{"compound": "InSiTe₃", "space_group": "P3̄1m, no. 162", "method": "r2SCAN+rVV10 and r2SCAN", "frequency of the strongest Raman-active phonon [cm^-1]": 114, "Raman peak area percent (strongest line)": 85, "absolute Raman scattering efficiency of the strongest line [×10⁻⁹ per cm per sr]": 38000, "Raman efficiency summed over all modes [×10⁻⁹ per cm per sr]": 45000, "Tr(ε_∞)/3": 11.01}
{"compound": "rhombohedral B₄C", "method": "DFT-r2SCAN", "frequency of the strongest Raman-active phonon [cm^-1]": 1165, "Raman peak area percent (strongest line)": 35, "absolute Raman scattering efficiency of the strongest line [×10⁻⁹ per cm per sr]": 2400, "Raman efficiency summed over all modes [×10⁻⁹ per cm per sr]": 6800, "Tr(ε_∞)/3": 7.84}
{"compound": "double perovskite NaLa₂TaO₆", "method": "DFT-r2SCAN", "frequency of the strongest Raman-active phonon [cm^-1]": 430, "Raman peak area percent (strongest line)": 11, "absolute Raman scattering efficiency of the strongest line [×10⁻⁹ per cm per sr]": 76, "Raman efficiency summed over all modes [×10⁻⁹ per cm per sr]": 670, "Tr(ε_∞)/3": 4.20}
{"compound": "WMoSe₄", "space_group": "P6̄m2, no. 187", "method": "r2SCAN+rVV10 and r2SCAN", "frequency of the strongest Raman-active phonon [cm^-1]": 253, "Raman peak area percent (strongest line)": 56, "absolute Raman scattering efficiency of the strongest line [×10⁻⁹ per cm per sr]": 2500, "Raman efficiency summed over all modes [×10⁻⁹ per cm per sr]": 4400, "Tr(ε_∞)/3": 12.35}
{"compound": "TaON", "space_group": "C2/m", "method": "DFT-r2SCAN", "frequency of the strongest Raman-active phonon [cm^-1]": 118, "Raman peak area percent (strongest line)": 29, "absolute Raman scattering efficiency of the strongest line [×10⁻⁹ per cm per sr]": 2200, "Raman efficiency summed over all modes [×10⁻⁹ per cm per sr]": 7300, "Tr(ε_∞)/3": 6.71}
{"compound": "leiteite (ZnAs₂O₄)", "method": "r2SCAN+rVV10 and r2SCAN", "frequency of the strongest Raman-active phonon [cm^-1]": 462, "Raman peak area percent (strongest line)": 39, "absolute Raman scattering efficiency of the strongest line [×10⁻⁹ per cm per sr]": 470, "Raman efficiency summed over all modes [×10⁻⁹ per cm per sr]": 1200, "Tr(ε_∞)/3": 3.83}
{"compound": "MgCdZn2S4", "space_group": "I-42m", "method": "DFT-r2SCAN", "frequency of the strongest Raman-active phonon [cm^-1]": 96, "Raman peak area percent (strongest line)": 24, "absolute Raman scattering efficiency of the strongest line [×10⁻⁹ per cm per sr]": 41, "Raman efficiency summed over all modes [×10⁻⁹ per cm per sr]": 170, "Tr(ε_∞)/3": 4.97}
{"compound": "Mg₃(AsO₄)₂", "space_group": "P2₁/c, no. 14", "method": "DFT-r2SCAN", "frequency of the strongest Raman-active phonon [cm^-1]": 878, "Raman peak area percent (strongest line)": 27, "absolute Raman scattering efficiency of the strongest line [×10⁻⁹ per cm per sr]": 66, "Raman efficiency summed over all modes [×10⁻⁹ per cm per sr]": 250, "Tr(ε_∞)/3": 2.62}